ordered ZnS0.625Se0.25Te0.125 [No. 156] (+1.5% (0001) biaxial strain, out-of-plane dimension fixed) was studied in DFT-LDA, where its calculated smallest direct gap equals 0.215 eV.

ordered Zn0.5Hg0.5Se0.75S0.25 [No. 6] was studied in HSE06 hybrid DFT, where its calculated smallest direct gap equals 1.044 eV and its median energy of the optical transitions equals 5.713 eV.

HfPtS2Se2 [Cm] (on the lattice of HfSnS2Se2) was studied in HSE06 hybrid DFT, where its calculated smallest direct gap equals 1.451 eV.

Cl6CsNaTlY [No. 216] was studied in DFT (PBEsol), where its calculated smallest direct gap equals 4.265 eV.

Within DD-r2SCANH, Ruddlesden–Popper Li2Nb2O7Sr [No. 139] (+1% isotropic strain within the (001) plane) is found to have a calculated smallest direct gap of 4.071 eV.

Within r2SCAN meta-GGA, cesium hexafluoroaluminate (Cs3AlF6) [No. 87] is found to have a calculated smallest direct gap of 7.421 eV.

ordered In0.8Al0.2P0.6As0.4 [No. 44] (at the lattice parameters of Ga4AlP3As2) was studied in HSE06 hybrid DFT, where its calculated smallest direct gap equals 1.469 eV.

MgCdZnHgS4 [Pmm2] was studied in DD-RSH-CAM, where its calculated smallest direct gap equals 2.580 eV.